DFT results

At the r2SCAN-L level, the neutral point defect Ti_Sn in cubic Ti6PdSn (Pm-3, No. 200) (supercell size: 32 atoms, reference: pure elements) (remark: doubtful: it includes the strain energy of another functional's geometry) shows a formation energy of 1.53 eV.